{"compound": "H in place of one Al atom in the top plane of the Al(111) surface", "system": "H sits at the side of the vacancy, whose formation is included", "method": "r2SCAN+rVV10 on rescaled rev-vdW-DF2 geometries", "remark": "the same calculation in rev-vdW-DF2 missed its lab check on pure metals", "energy to substitute H for Al, with H from ½ H2(g) and Al returned to Al(s) [eV]": 0.51, "energy of segregation from the corresponding site 4.7 Å deep to this site (negative if favorable) [eV]": -0.60}
{"compound": "Hf_Si in Ti5Si3(0001) (Si/Ti-terminated, site depth 5.1 Å)", "method": "r2SCAN+rVV10 on rescaled rev-vdW-DF2 geometries", "remark": "the same calculation in rev-vdW-DF2 missed its lab check on pure metals; the slab may have a lower magnetic state", "reaction energy ΔE for host + Hf(s) → Hf-substituted host + Si(s) [eV]": 4.08}
{"compound": "Hf in place of one Si atom 1.6 Å below the Ni/Si-terminated NiSi(010) surface", "system": "axes b < a < c", "method": "RPBE on rescaled rev-vdW-DF2 geometries", "remark": "the same calculation in rev-vdW-DF2 missed its lab check on pure metals; metastable, as a structure with a displaced host atom lies lower", "reaction energy ΔE for host + Hf(s) → Hf-substituted host + Si(s) [eV]": 0.33, "energy of segregation from the corresponding site 5.0 Å deep to this site (negative if favorable) [eV]": -0.47}
{"compound": "Sc in place of one Mo atom 4.6 Å below the Si-terminated hexagonal MoSi2(10-11) surface", "method": "RPBE on rescaled rev-vdW-DF2 geometries", "remark": "the same calculation in rev-vdW-DF2 missed its lab check on pure metals", "reaction energy ΔE for host + Sc(s) → Sc-substituted host + Mo(s) [eV]": 0.64}